First-principles data

At the HISS level, Sn<sub>4</sub>TeS<sub>7</sub> in Fmm2 shows a calculated E<sub>gap</sub> of 1.4 eV. At the HISS level, the (10-10) NiAgCu<sub>4</sub> surface in P-3m1 (thickness t = 9.0 Å) shows a calculated E<sub>gap</sub> of 0.0 eV. According to HSEsol+SOC, a (111) film of Ti3Te (about 7 Å thick, with Sn for the outermost Ti) has a calculated E<sub>gap</sub> of 0.0 eV. At the r²SCAN level, the (100) Cu<sub>2</sub>GeSSe<sub>2</sub> surface in Imm2 (thickness t = 11.7 Å) shows a calculated E<sub>gap</sub> of 0.0 eV. According to DD-r2SCANH, Li<sub>2</sub>HPS<sub>4</sub> in P1 has a calculated E<sub>gap</sub> of 4.4 eV. According to r2SCAN+D3(BJ)-ATM, the (110) Sc<sub>2</sub>PdAg surface in P4/mmm (thickness t = 11.7 Å) has a calculated E<sub>gap</sub> of 0.0 eV. At the r²SCAN level, SrCa<sub>2</sub>Zn<sub>2</sub>Si<sub>2</sub> in R-3m shows a calculated E<sub>gap</sub> of 0.0 eV. At the PBEsol+DMFT level, TiV<sub>5</sub>S<sub>6</sub> in P-31m shows a calculated E<sub>gap</sub> of 0.0 eV. At the HSE06 level, Rb<sub>2</sub>TiBrCl<sub>5</sub> in I4mm shows a calculated E<sub>gap</sub> of 3.2 eV. At the HSE06 level, Zn<sub>2</sub>Ag<sub>3</sub> in C2/m shows a calculated E<sub>gap</sub> of 0.0 eV. According to r2SCAN50, CdTaNbO<sub>6</sub> in Cm has a calculated E<sub>gap</sub> of 8.3 eV. According to HSE12, Ta<sub>5</sub>Mo in C2/m has a calculated E<sub>gap</sub> of 0.0 eV.